r²SCAN predicts that LaPtZn$_3$(101) (Cmcm, no. 63) (top layer Zn, then LaPtZn) has a displacement of surface zinc atoms away from the middle of the slab of 0.01 Å.

r²SCAN gives praseodymium oxytelluride(001) (I4/mmm, no. 139) (top layer half a plane of Te, then Pr) a displacement of surface tellurium atoms away from the middle of the slab of -0.29 Å.

r²SCAN gives LaCuMgS$_3$(101) (P2$_1$/m, no. 11) (top layer S, then Mg) a displacement of surface sulfur atoms away from the middle of the slab of -0.04 Å.

r²SCAN predicts that LaMgAg(10-10) (P-62m, no. 189) (top layer La, then Ag) has a displacement of surface lanthanum atoms away from the middle of the slab of -0.19 Å.

r²SCAN gives Y$_4$Zr$_3$O$_{12}$(01-1) (P-1, no. 2) (top layer 2 O, then O) a displacement of surface oxygen atoms away from the middle of the slab of -0.05 Å.

r²SCAN gives the (0001) surface of AgTi3S6 (P-31c) (ending in half a plane of Ag over 3 S) a displacement of surface silver atoms away from the middle of the slab of -0.27 Å.

r²SCAN predicts that Zr$_4$O(0001) (R-3, no. 148) (top layer 3 Zr, then O, 3 Zr and O) has a displacement of surface zirconium atoms away from the middle of the slab of -0.08 Å.

r²SCAN gives ZnRuO$_4$(001) (P2/c, no. 13) (top layer O, then O) a displacement of surface oxygen atoms away from the middle of the slab of -0.21 Å.

r²SCAN gives the (01-1) surface of Ge2O3F2 (P-1) (ending in F (out of OF2) over half a plane of Ge, OF (out of OF2) and O) a displacement of surface fluorine atoms away from the middle of the slab of 0.61 Å.

r²SCAN+rVV10 predicts that Ba$_3$Al$_2$As$_4$(001) (Pnma, no. 62) (top layer Ba, then As) has a displacement of surface barium atoms away from the middle of the slab of -0.28 Å.

r²SCAN+rVV10 gives the (001) surface of stannite Cu2HgSiTe4 (I-42m) (ending in half a plane of Cu over 2 Te) a displacement of surface copper atoms away from the middle of the slab of -1.26 Å.

r²SCAN gives orthorhombic AGS(010) (top layer S, then AgGa) a displacement of surface sulfur atoms away from the middle of the slab of 0.32 Å.

r²SCAN gives the (112) surface of CdSiAs2 (P-4m2) (ending in As over CdSi) a displacement of surface arsenic atoms away from the middle of the slab of 0.30 Å.

r²SCAN+U predicts that MgCo$_2$(PO$_4$)$_2$(001) (P2$_1$/c, no. 14) (top layer half a plane of Mg, then O) has a displacement of surface magnesium atoms away from the middle of the slab of -1.25 Å.

r²SCAN+rVV10 predicts that Rb$_3$BAs$_2$(11-1) (C2/c, no. 15) (top layer Rb, then As) has a displacement of surface rubidium atoms away from the middle of the slab of -0.27 Å.

r²SCAN predicts that Mg$_4$PdPt$_2$Ag(10-11) (R-3m, no. 166) (top layer half a plane of Ag, then Mg) has a displacement of surface silver atoms away from the middle of the slab of -0.13 Å.

r²SCAN gives the (001) surface of AgCu2TaS4 (P-42m) (ending in half a plane of Ag over 2 S) a displacement of surface silver atoms away from the middle of the slab of -0.20 Å.

r²SCAN predicts that Ti$_4$ZnGa$_3$(001) (Fmmm, no. 69) (top layer half a plane of ZnGa, then 2 Ti) has a displacement of surface zinc atoms away from the middle of the slab of -0.09 Å and a displacement of surface gallium atoms away from the middle of the slab of -0.09 Å.

r²SCAN+U gives MnSn$_2$NbO$_8$(010) (Cmmm, no. 65) (top layer 2 O, then MnSn$_2$NbO$_4$) a displacement of surface oxygen atoms away from the middle of the slab of 0.05 Å.

r²SCAN+U predicts that Sr$_3$NiScO$_6$(001) (C2/c, no. 15) (top layer half a plane of Ni, then O) has a displacement of surface nickel atoms away from the middle of the slab of -0.19 Å.

r²SCAN+U gives the (100) surface of BaVOF4 (Fdd2) (ending in OF (out of OF3) over 2 F (out of OF3) and Ba2V2F2) a displacement of surface oxygen atoms away from the middle of the slab of -0.10 Å and a displacement of surface fluorine atoms away from the middle of the slab of -0.19 Å.

r²SCAN gives Y$_4$TiO$_4$Se$_4$(20-1) (C2/m, no. 12) (top layer Se, then Y) a displacement of surface selenium atoms away from the middle of the slab of 0.00 Å.

r²SCAN gives Y$_6$Ag$_5$Au(100) (Cmmm, no. 65) (top layer Y$_6$Ag$_5$Au, then Y$_6$Ag$_5$Au) a displacement of surface yttrium atoms away from the middle of the slab of 0.01 Å and a displacement of surface gold atoms away from the middle of the slab of -0.33 Å.

r²SCAN gives the (110) surface of TaMnRuRh (F-43m) (ending in TaMnRuRh over TaMnRuRh) a displacement of surface tantalum atoms away from the middle of the slab of -0.12 Å, a displacement of surface manganese atoms away from the middle of the slab of 0.21 Å, a displacement of surface ruthenium atoms away from the middle of the slab of -0.12 Å and a displacement of surface rhodium atoms away from the middle of the slab of -0.12 Å.

r²SCAN predicts that wolframite-type magnesium wolframate(010) (top layer 2 O, then Mg) has a displacement of surface oxygen atoms away from the middle of the slab of 0.03 Å.

r²SCAN predicts that the (001) surface of Ti3As (P42/n) (ending in As (out of TiAs) over Ti (out of TiAs) and Ti) has a displacement of surface arsenic atoms away from the middle of the slab of 0.01 Å.

r²SCAN+rVV10 predicts that C$_4$H$_{14}$CdCl$_4$N$_2$(010) (P2$_1$/c, no. 14) (top layer Cl, then H) has a displacement of surface chlorine atoms away from the middle of the slab of -0.25 Å.

r²SCAN predicts that ThMoB$_4$(110) (Cmmm, no. 65) (top layer 2 B, then Th) has a displacement of surface boron atoms away from the middle of the slab of -0.15 Å.

r²SCAN predicts that the (001) facet of potassium tetrafluorocuprate(II) (Cmce, no. 64) (top layer F, then K$_2$CuF$_2$) has a displacement of surface fluorine atoms away from the middle of the slab of -0.17 Å.

r²SCAN predicts that BaOs$_2$P$_2$(103) (I4/mmm, no. 139) (top layer Os, then P) has a displacement of surface osmium atoms away from the middle of the slab of -0.18 Å.

r²SCAN gives Sc$_5$SiTe$_4$(001) (I4/m, no. 87) (top layer Sc$_5$SiTe$_4$, then Sc$_5$SiTe$_4$) a displacement of surface tellurium atoms away from the middle of the slab of 0.24 Å and a displacement of surface silicon atoms away from the middle of the slab of -0.08 Å.

r²SCAN gives the (001) surface of DyMoO4Cl (C2/m) (ending in Cl over Dy, 2 O, O and Mo) a displacement of surface chlorine atoms away from the middle of the slab of -0.49 Å.